Simulation summary

| formula | symmetry | system | functional | remark | net p spin on the atom (in its PAW sphere) [electrons] |
|---|---|---|---|---|---|
| α-quartz silicon dioxide | P3<sub>2</sub>21 | O-As pair (O<sub>i</sub>–As<sub>Si</sub>), charge 0, spin 1/2, about C1 symmetry, nucleus: O with 1 Si at 1.61 Å and 1 As at 1.75 Å, 2.4 Å from the atom with the most spin | HSE06 hybrid DFT | - | 0.028 |
| monoclinic hafnium dioxide | - | O-Si pair (O<sub>i</sub>–Si<sub>Hf</sub>), charge +1, spin 1/2, about C1 symmetry, nucleus: O with 3 Hf at 2.04 to 2.10 Å, 2.51 Å from the atom with the most spin | HSE06 hybrid DFT | - | 0.018 |
| β-trisilicon tetranitride | P6<sub>3</sub>/m | H-Si pair (H<sub>i</sub>–Si<sub>N</sub>), charge -1, spin 1/2, on the N site with 3 Si at a mean 1.74 Å, about C1 symmetry, nucleus: N with 3 Si at 1.71 to 1.77 Å, 3.26 Å from the atom with the most spin | HSE06 hybrid DFT | this charge is never the stable one | 0.014 |
| alpha-aluminium oxide | R-3c | Cu interstitial (Cu<sub>i</sub>), charge 0, spin 1/2, about C1 symmetry, nucleus: O with 4 Al at 1.89 to 2.03 Å and 1 Cu at 2.33 Å, 3.7 Å from the atom with the most spin | HSE06 hybrid DFT | this charge is never the stable one | 0.006 |